First-principles data

Task: estimate the DFT-HSE06 result for a neutral molybdenum-on-nickel antisite (MoNi) (next to 2 Mo and 10 Ni) in Mo1 Ni8 (I4/mmm) (Mo-rich limit, 27-atom supercell) (remark: doubtful: it includes the strain energy of another functional's geometry).
Answer: E_f 0.53 eV

Q: What does PET-OMat-S (machine-learned potential) give for a neutral vacancy on the manganese sublattice (VMn) (site 1 of 4) in Mn8 Ta3 Ti1 (P3m1) (36 atoms per supercell, pure elements as reference)?
A: The E_f is 2.48 eV.